{"compound": "Mg-for-Ru substitution at the Σ5 (310)[001] symmetric tilt grain boundary in RuAl of CsCl type", "system": "solute on the Ru site 2.5 Å away from the interface plane, boundary area of 0.84 nm² per solute atom", "method": "r2SCAN", "remark": "not checked against measurements", "segregation energy from a substitutional site in bulk RuAl (negative if bound) [eV]": 0.31}